Simulation summary

Crystal  Symmetry  Case  Theory  Remark  Result
heavily Ti-doped 4H-SiC (P6_3mc) with 2.78% substitution on the C sublattice (1.3×10²¹ cm⁻³)  -  ordered neutral k-site dopants, 4 Si neighbors, undoped-host lattice (r2SCAN), site sym. m, w/o SOC  r²SCAN  not checked against measurements  calculated Ē_IB − E_VBM of the lowest in-gap impurity band 1.02 eV; calculated E_min(IB) − E_VBM for the lowest in-gap impurity band 0.90 eV; calculated upper edge of the lowest in-gap impurity band above the VBM 1.12 eV; lowest in-gap IB filling 100 %; localisation on the Ti atom of the lowest in-gap impurity band 44 %; titanium-neighbour weight of the lowest impurity band in the gap 25 %
diniobium nitride  P-31m  vacancy-mediated yttrium diffusion, substituting for Nb, as a complex with a vacant Nb site  optB86b-vdW on r²SCAN geometries  the same calculation in r2SCAN missed its lab check  Q at fixed vacancy concentration 3.20 eV
Ru(0001) (clean)  -  band of the skeletal bend at C bonded to O and W (mixed with the skeletal bend at W bonded to five C and four Ru; the higher in wavenumber of 2 such; 5 modes per cell) at the reacting site before the step W(CO)5* → W(CO)4* + CO* (earlier: W(CO)6 dissociates at its bond to CO), in-plane cell area of 1.0 nm²  r²SCAN+rVV10  -  share of the assigned vibration in the band 46 %
bare CoSi2(111), ending in a Si-Co-Si trilayer  -  O atom (bonded to H and C, and to Si of the surface) of intact adsorbed tBuOH, coverage 0.91 per nm²  RPBE ΔSCF on r²SCAN+rVV10 geometries  its lab check passed, but had no case like this  O 1s binding energy (referenced to the Fermi level, calibrated to one measured line) 533.41 eV
lanthana  P-3m1  A-type structure, uniaxial tension along [2-1-10], all other stress components relaxed  r²SCAN  -  effective elastic modulus of the slowest sound wave at tensile strain ε = 5% 12.7 GPa
gaseous SbMe(NiPr2)  -  name: (diisopropylamido)(methyl)antimony  ωB97M-V//ωB97X-D3(BJ)  not checked against measurements  AIE 6.20 eV
non-crystalline In-Ga oxide of metal composition In:Ga = 3:1  -  O atom (neighbours In at 2.08 Å (which has 4 O), In at 2.09 Å (4 O), In at 2.18 Å (6 O); 2.89 Å from the defect) at an O vacancy with one H 3.4 Å away (charge 0; as H on metal; the missing O was bonded to 2 In and 1 Ga; the metals nearest to the vacant site are In at 2.0 Å, In at 2.1 Å, In at 3.4 Å, In at 3.5 Å and In at 3.7 Å)  LAK on r²SCAN geometries  a learned potential made the glass; this form is never the stable one in HSE06  s-orbital spin population in the atom's PAW sphere 0.011 electrons; p spin population ρp inside the atom's PAW sphere 0.131 electrons
reaction TaBr* → Ta* + Br* on Si-terminated TaSi2(10-12) precovered with 3.9 Cl per nm²  -  in-plane cell area 1.53 nm²  r²SCAN+rVV10//rev-vdW-DF2  this method puts whole depositions too far uphill; the layer rearranges into a higher form than its reference, and a lower one may exist; an adsorbed state may be short-lived  surface reaction energy ΔE, each adsorbate in its own cell 1.48 eV
cubic zinc telluride  -  zinc-site cadmium, Δμi = 0 for all elements, relative to the elemental phases  HSE  not checked against measurements  formation energy ΔEf with the Fermi level at the center of the bandgap 0.28 eV; most stable charge state with the Fermi level at midgap 0.00 e; formation energy (charge 0, Fermi level at VBM) 0.28 eV
the reaction CH3CCH3* → CH3CCH2* + H* on Al-terminated NiAl(100)  -  -  optB88-vdW//rev-vdW-DF2  not checked against measurements  surface reaction energy ΔE, each adsorbate in its own cell -0.32 eV
polar orthorhombic HfO2 whose cation sites are 6.25% Y and 6.25% Gd, with 3.12% of the O sites vacant to compensate  -  zero stress, single Hf28Y2Gd2O62 SQS, homogeneous polarization switching via the tetragonal phase  HSE06 on r²SCAN+rVV10 geometries  4f levels left out  calculated band gap Eg (at the transition state) 5.57 eV
Ag/Ta(110) (single adatom, 1.5% biaxial compression)  -  -  RPBE  not checked against measurements  hopping barrier along the easiest diffusion direction 0.228 eV
platinum  Fm-3m  In on Pt's site at the 1/2⟨110⟩ 60° dislocation, b = 1/2⟨110⟩, ξ ∥ ⟨110⟩, (111) glide plane, defect repeated periodically every 8.3 Å along the line  RPBE on PBEsol geometries  the same calculation in r2SCAN missed its lab check in other metals  dislocation binding energy Eb (Eb > 0 means attraction) 0.39 eV
HZO  Pc  complex of hafnium-site aluminum and oxygen-site nitrogen, polar orthorhombic phase, Hf and Zr in alternate (001) planes, charge +1, spin 1/2, on the O site with 2 Hf and 1 Zr at a mean 2.11 Å, about C1 symmetry, nucleus: Zr with 7 O at 2.04 to 2.30 Å, 3.08 Å from the atom with the most spin  HSE  the isotropic part lacks core polarization  ⁹¹Zr anisotropic hyperfine coupling constant b (A∥ = a + 2b) -2.42 MHz
Mo atom inserted into amorphous Y2O3  -  total charge +6, EF halfway between the band edges, sample mean over cells with the metal at each cell's lowest-energy site  r²SCAN  not checked against measurements; a learned potential made the glass; the glass settled further in some cells  formation energy in the Mo-rich limit (bulk Mo reference) 2.54 eV; dissolution energy with respect to a free Mo atom -3.07 eV
bare (10-10) face of AlN  -  C atom (in C4H10Al; bonded to 2 H, C and Al) of reacted AlEt3 (split into C4H10Al (on Al and N) and C2H5 (on Al)), adsorption density 1.08 nm⁻²  r²SCAN on r²SCAN+rVV10 geometries  other products may be lower  Bader atomic charge q(C) in the electronic ground state -0.59 e; net Bader charge of the core-ionized carbon atom, core-hole charge included -1.29 e; extra electrons in the adsorbate's Bader volumes with the core hole relative to the ground state (overestimate of charge transfer) 0.17
galena (lead(II) sulfide)  -  sulfur-site antimony  HSE  -  nearest-neighbour Sb–Pb distance, charge state -1 3.00 Å; off-center distance of the Sb dopant, charge state -1 0.02 Å
amorphous In-Zn oxide (In:Zn = 1:1)  -  In atom (bonded to 5 O; 3.63 Å from the defect) at an O vacancy (charge +2; the missing O was bonded to 4 In; nearest metals In at 2.2 Å, In at 2.3 Å, In at 2.4 Å, In at 2.8 Å and Zn at 3.2 Å)  r²SCAN  such values missed their lab check, which had only other elements; a learned potential made the glass  ¹¹⁵In quadrupolar coupling constant C_Q 316 MHz; EFG tensor asymmetry 0.65
monoclinic HfO2  P21/c  Ti on Hf's site next to interstitial N, net spin 0 μB at charge -1 and 1 μB at charge -2, in a metastable form at charge -2  HISS  one charge is never the lowest (negative U); one vibration describes it poorly; such barriers missed their lab check, and real ones can be far lower  classical barrier to electron trapping by the defect in charge state -1, from configuration-coordinate curves 0.43 eV; electron capture barrier from Marcus theory (initial charge state -1) 0.19 eV
4H-SiC  P63mc  Mg on Si's site next to a vacancy of Si, on the quasi-cubic site of Si and the quasi-cubic site of Si, net spin 0 μB at charge 0 and 1 μB at charge -1, in a metastable form at charge -1  DD-r²SCAN  the same atoms are lower as another defect; the spin is unsure; may be a broken-symmetry spin state; other motions may carry the capture; such barriers missed their lab check, and real ones can be far lower  electron capture barrier from Marcus theory (initial charge state 0) 0.93 eV
amorphous Ga2O3 (a-Ga2O3)  -  O atom (neighbours Ga at 1.84 Å (which has 4 O), Ga at 1.85 Å (4 O), Ga at 2.09 Å (4 O); 2.84 Å from the defect) at an O vacancy with one H 2.5 Å away (charge 0; as H on metal; the missing O was bonded to 3 Ga; the metals nearest to the vacant site are Ga at 1.8 Å, Ga at 1.8 Å, Ga at 2.5 Å, Ga at 3.1 Å and Ga at 3.4 Å)  r²SCAN  not checked against measurements; a learned potential made the glass; this form is never the stable one in HSE06  isotropic component of the ¹⁷O hyperfine tensor -93.0 MHz; ¹⁷O hyperfine coupling Axx (smallest-magnitude principal value) -82.0 MHz; principal value of A(¹⁷O) with the second-largest magnitude -83.0 MHz; largest-magnitude ¹⁷O A-tensor principal component -115 MHz
adlayer of acac on Ir(100)  -  1.86 nm² cell, acac: acetylacetonate  optB88-vdW//rev-vdW-DF2  not checked against measurements  coverage-dependent average formation energy per adsorbate, θ = 4.3 nm⁻², relative to CH4, H2O and H2 in the gas phase 4.54 eV
zinc-blende indium arsenide  F-43m  arsenic-site nitrogen, electrically neutral  HSE06 (partly with r²SCAN force constants) + T-matrix  not checked against measurements  lowest resonance frequency in phonon scattering from the phase shifts, including broad resonances 2.0 THz
aqueous cleavage of the Zn-O bond of Zn(OH)(H2O)2-OZn(OH)(H2O)2 (a cluster model of an oxide of In, Ga, Zn or Sn, such as IGZO or ITO) by two HF  -  via initial addition of the incoming ligand to the metal, 1 M etchant as a preformed complex, 3 added explicit waters  ωB97M-V/SMD//B3LYP-D4  this method missed its lab check; includes the metal's uptake of water; the metal may hold too few waters; forms with a further bridge, which can be much lower, were left out  ΔG(separated reactants → Int3, 25 °C) with the bond unbroken and a new metal-bound group other than H₂O -45.1 kJ/mol; Gibbs free energy change from the separated reactants to the product complex at 25 °C -68.3 kJ/mol